## trigonal magnesium fluoroborate (P3̄m1, #164)
r²SCAN+rVV10 results
average volume per atom: 10.1 Å^3/atom

## tetragonal Cs₂CuAuCl₆ (I4/mmm, #139)
HSEsol results
calculated minimum direct band gap: 1.43 eV
bandgap calculated with spin–orbit coupling (SOC): 1.44 eV
theoretical density: 4.39 g/cm3
energy relative to competing phases: 6 meV per atom

## orthorhombic Nb₅PtAuBe (Fmmm, #69)
DFT (PBE) results
net spin moment: 0.00 μB/atom

## BaSrAu4O4 (I-4m2)
an optimally tuned hybrid (PBE-based, with a spin-orbit correction) results
calculated energy difference ΔE_g between the smallest direct and fundamental band gaps using the optimally tuned (OT) hybrid: 0.00 eV

## tetragonal Sr₂SiP₄ (I4̄2d, #122)
r2SCAN meta-GGA results
theoretical density: 3.24 g/cm3
energy relative to competing phases: -1 meV per atom
atomisation energy per atom: 4.02 eV per atom

## rhombohedral LiNi₂TiO₆ (R3, #146)
r2SCAN meta-GGA results
largest site-resolved magnetic moment: 1.81 μB
μ_0M: 0.38 T

## triclinic CaO₄H₄(O₂) (P1̄, #2)
HSE06 hybrid DFT results
calculated bandgap: 5.08 eV

## Cr3RhN (Pm-3m), no spin
r2SCAN meta-GGA results
enthalpy of formation: -0.08 eV per atom